Simulation summary

- H-saturated 4H-SiC(0001), reaction H(g) + H* → H2(g) (abstraction by a radical) at a surface Si atom, slab model with a 0.98 nm² lateral cell: r2SCAN+rVV10 (remark: not checked against measurements) precursor-state adsorption energy before reaction (negative = bound) -0.06 eV, E(separated products) − E(separated reactants) -0.75 eV, reaction energy excluding product desorption (separated reactants to adsorbed products) -0.78 eV, desorption energy of the volatile product 0.03 eV
- InGaZnO₄ (amorphous, low density, 4.75 g/cm³), O atom (neighbours Zn at 1.91 Å (which has 3 O), In at 2.10 Å (5 O), In at 2.10 Å (4 O); 2.87 Å from the defect) at an O vacancy (charge 0; the missing O was bonded to 2 In, 1 Ga and 1 Zn; nearest metals Zn at 1.8 Å, Ga at 1.9 Å, In at 2.6 Å, In at 2.6 Å and Ga at 3.3 Å): LAK on r2SCAN geometries (remark: such values missed their lab check; a learned potential made the glass) C_Q(¹⁷O) 5.47 MHz, asymmetry ηQ of the quadrupole coupling tensor 0.37
- reaction Mo(PhEt)* → Mo(cyclo[C(CHCH3)CHCHCHCHCH])* + H* on Mo(110), PhEt: ethylbenzene: RPBE//rev-vdW-DF2 (remark: this method puts whole depositions too far uphill) surface reaction energy ΔE, each adsorbate in its own cell -0.12 eV
- gas-phase reaction of PtCl₂(CO)₂ with H₂O giving the oxidative-addition product PtH(OH)Cl₂(CO)₂: r2SCAN-D4//ωB97X-D3(BJ) (remark: the same calculation in ωB97M-V missed its lab check on transition metals' reaction enthalpies) enthalpy of reaction at 298 K 186.9 kJ mol⁻¹
- α-quartz SiO2(0001) with 9.7 geminal silanols per nm², etch step (*O)SiF3 + HCl(g) + H2O(g) → *OH + H2O(g) + SiClF3(g) (HCl breaking the last Si-O back bond, with H2O as the proton's relay; once the site has reacted with 1 HF), 1.44 nm² cell: r2SCAN+rVV10 (remark: this method missed its lab check on barriers; a proton is already shared or passed in the adsorbed state) E_act (adsorbed reactants → TS) 1.31 eV
- AlN(0001), with OH on three in four of the top Al atoms and H2O on the rest, band of the torsion of OH bonded to Al (mixed with the torsion of OH2 bonded to Al; one mode per cell), 1.0 nm² cell: GGA-PBEsol (remark: not checked against measurements; the slab has an unscreened polarization field; rough, from few k-points) sum of the two in-plane components of the infrared intensity per cell 2.2 km/mol
- fluorine substituting for oxygen in amorphous indium gallium zinc oxide (In:Ga:Zn = 10:1:1), O site, original bond lengths 1.86 Å (Ga) and 2.18, 2.24, 2.28 Å (In): HSE (remark: a learned potential made the glass; not checked against measurements; one site in one model; includes a lasting rearrangement of the glass) energy of the oxygen vacancy filling reaction with half a molecule of F₂ (defect charge 0 unfilled and +1 filled, Fermi level at the conduction band minimum, negative if favoured) -4.86 eV, energy of the oxygen vacancy filling reaction with half a molecule of F₂ (defect charge +2 unfilled and +1 filled, Fermi level at the conduction band minimum, negative if favoured) -4.47 eV
- amorphous SiOCN with 11% H (modelled as Si40O40N18C10H14), reaction Si-N + HCl → Si-Cl + H-N of one molecule with one Si-N bond, at one 1.75 Å bond picked for a low product, with the attacked Si bonded to 2 O and 2 N, and the leaving N to 3 Si at angles of 125° and 126° to the bond, in the product: r2SCAN+rVV10 (remark: the glass is a bond-switching model) Bader charge on the attacked Si atom 3.15 e, QTAIM charge of the leaving N atom -1.99 e, Bader charge q of the Cl from the incoming molecule -0.75 e, atoms-in-molecules (AIM) net charge of the transferred hydrogen 0.46 e